Simulation summary

Calculations on antiperovskite Co3InN with PBEsol+DMFT yield a largest paramagnetic-state d-shell local moment at long times of 0.556 Bohr magnetons and a largest unscreened (instantaneous) d-shell local moment of 1.496 Bohr magnetons.

With PBEsol, we obtain for a neutral As vacancy (V_As) in As12LaOs4 in No. 204 (34-atom cell, from the pure elements) a formation enthalpy of 3.3 eV.

With optB88-vdW, we obtain for the (11-20) surface of CsSrBiBr6 in P312 (15.3 Å film) an electron affinity of 3.8 eV.

Calculations on a Zn dopant on an Au site (Zn_Au) in Au2Nb3 in No. 139 (1 in 10) with r²SCAN yield an a-axis length of 3.395 Å, a lattice parameter c of 15.25 Å, an average nearest-neighbor distance at the 14-coordinate dopant site of 3.009 Å and a relative variation of the volume per atom of -0.683 %.